* hexagonal Hf₃RhPd₂Al₃ [P-62m, #189]: DFT (r2SCAN) wavelength of the reflectance dip 470 nm, dip reflectivity R_dip 41 %
* hexagonal Zr₃CuAu₂Al₃ [P-62m, #189]: DFT (r2SCAN) wavelength of the reflectance dip 520 nm, dip reflectivity R_dip 52 %
* orthorhombic SrCaNi₂In₄ [Amm2, #38]: DFT (r2SCAN) wavelength of the reflectance dip 650 nm, dip reflectivity R_dip 48 %
* cubic Cs₂RbCdF₆ [Fm-3m, #225]: DFT (r2SCAN) wavelength of the reflectance dip 740 nm, dip reflectivity R_dip 2 %
* triclinic Ag₄Cl₅ [P-1, #2]: r²SCAN+rVV10 wavelength of the reflectance dip 630 nm, dip reflectivity R_dip 7 %
* rhombohedral Ba₆IrPt₂ [R-3, #148]: DFT (r2SCAN) wavelength of the reflectance dip 470 nm, dip reflectivity R_dip 26 %
* Mg3AuGa3 [C2/m]: DFT (r2SCAN) wavelength of the reflectance dip 560 nm, dip reflectivity R_dip 64 %
* hexagonal HfTiCSb [P-6m2, #187]: DFT (r2SCAN) wavelength of the reflectance dip 420 nm, dip reflectivity R_dip 38 %